| crystal | case | functional | remark | ¹⁷O QCC (C_Q) [MHz] | asymmetry parameter of the nuclear quadrupole interaction |
|---|---|---|---|---|---|
| a-InGaZnO4 cooled at a rate of 3 × 10¹² K/s | O atom (bonded to 1 In, 1 Ga and 2 Zn at 1.87 to 2.18 Å), defect-free, quenched sample 1 | r²SCAN | such values missed their lab check; a learned potential made the glass | -2.41 | 0.54 |